When the zirconium tantalum silicide Zr₃TaSi₂ [P3̄m1, No. 164] is calculated with SG4, the formation energy is -0.60 eV/atom.
When MgZn3SSe3 [P3m1] is calculated with DFT (PBEsol), the formation energy is -0.81 eV/atom.
When the tantalum oxide TaO₂ [R3̄m, No. 166] is calculated with rVV10, the formation energy is -2.44 eV/atom.
We ran DFT (r2SCAN) on intermetallic La₃Pt₇Pd₂ [R3̄m, No. 166] and found that its formation energy is -1.01 eV/atom.
We ran DFT (r2SCAN) on Cd₅HgS₅Se [Cm, No. 8] and found that its formation energy is -0.69 eV/atom.
When Ag4NiIn3 [P2/m] is calculated with DFT (PBEsol), the formation energy is 0.00 eV/atom.
When Fe4Ir2GaSi [P-4m2] is calculated with PET-OMat-S (machine-learned potential), the formation energy is -0.27 eV/atom.
We ran PBEsol+D3 on ordered Mg₀.₅Hg₀.₅PbP₂ [I4̄, No. 82] and found that its formation energy is 0.02 eV/atom.
When Hf₂SnS₅Te [P3m1, No. 156] is calculated with HSE06+D3(BJ) (remark: doubtful: it includes the strain energy of another functional's geometry), the formation energy is -1.28 eV/atom.
We ran DFT (PBEsol) on the calcium molybdenum oxide CaMoO₃ [I4/mcm, No. 140] and found that its formation energy is -2.47 eV/atom. In the lab, CaMoO3 (Pnma) shows a formation enthalpy of -296 kcal/mol, or -2.57 eV/atom (298 K).
We ran SevenNet-0 (machine-learned potential) on intermetallic MnNi₅Ag₆ [Immm, No. 71] and found that its formation energy is 0.21 eV/atom.
When intermetallic Fe₃Pd [Immm, No. 71] is calculated with DFT-LDA (remark: doubtful: it includes the strain energy of another functional's geometry), the formation energy is 0.12 eV/atom.
When intermetallic Hf₂Pb [I4/mcm, No. 140] is calculated with PET-OMAD-S (machine-learned potential), the formation energy is -0.02 eV/atom.
We ran DFT (r2SCAN) on the titanium cobalt platinum silicide Ti₂CoPtSi₂ [R3m, No. 160] and found that its formation energy is -0.51 eV/atom.
We ran DFT (PBEsol) on intermetallic Ta₂Ti₂Cu₃ [P3m1, No. 156] and found that its formation energy is -0.04 eV/atom.
We ran PET-OMAD-S (machine-learned potential) on intermetallic Pd₄CuIn [C2/m, No. 12] and found that its formation energy is -0.30 eV/atom.
We ran PET-OMat-S (machine-learned potential) on MgIn₂SiN₄ [I4̄2m, No. 121] and found that its formation energy is -0.54 eV/atom.
We ran DFT (r2SCAN) on the yttrium osmium germanide YOs₂Ge₂ [I4/mmm, No. 139] and found that its formation energy is -0.44 eV/atom.
We ran PET-OMat-S (machine-learned potential) on V3Co2Ga3 [P-62m] and found that its formation energy is -0.22 eV/atom.
When Mg6SnSiO2 [P4/mmm] is calculated with DFT (PBEsol), the formation energy is -1.09 eV/atom.
We ran rev-vdW-DF2 on VSn₄S₈Se₂ [P3m1, No. 156] and found that its formation energy is -0.53 eV/atom.
We ran r2SCAN+D3(BJ) on H₂ZnF₄ [C2/m, No. 12] and found that its formation energy is -1.98 eV/atom.
When WCo2 [Fd-3m] is calculated with DFT (r2SCAN), the formation energy is 0.09 eV/atom.
When intermetallic Ni₂CuGa [P4/mmm, No. 123] is calculated with DFT-LDA, the formation energy is -0.31 eV/atom.